1. CaLaPd (Cmcm): HSE calculated energy band gap 0.00 eV
2. D022 MoNi3: BLYP average DOS within approximately ±0.2 eV of the Fermi level 0.767 states/eV per atom, mean magnitude of the group velocity on the Fermi surface 3.107 10⁵ m/s
3. Sc2Zr2Ag (I4/mmm): MACE-MPA-0 (machine-learned potential) bulk elastic modulus 70 GPa
4. InGa3AsSb3 (R3m), -1.5% biaxial strain in the (0001) plane: HSE average DOS within approximately ±0.2 eV of the Fermi level 0.031 states/eV per atom, E(ε) − E(0) 4.881 meV atom⁻¹, average in-plane stress (tensile positive) -1.848 GPa